Simulation summary

We ran HSE06 hybrid DFT on CsLiCdO₂ in C2/m and found that its average nearest-neighbor distance around Cs (CN = 15) is 3.381 angstrom.
We ran HSE06 hybrid DFT on Cs₂Rb₂Ag₂PAs in Pm and found that its average nearest-neighbor distance around Cs (CN = 15) is 3.947 angstrom and its average nearest-neighbor distance around Rb (CN = 15) is 3.939 angstrom.